First-principles data

α-Al2O3 (R-3c), C on O's site next to Cl on O's site, charge 0, spin 1/2, about C1 symmetry, nucleus: Cl with 4 Al at 2.15 to 2.28 Å, part of the defect, 2.62 Å from the atom with the most spin
functional: HSE
remark: the isotropic part lacks core polarization; in a test radical the isotropic part was over 25% off the all-electron value
³⁵Cl HFC tensor principal component (smallest in magnitude): 51.9 MHz
³⁵Cl principal hyperfine coupling constant of intermediate magnitude: 52.2 MHz
³⁵Cl A-tensor eigenvalue with the largest absolute value: 73.4 MHz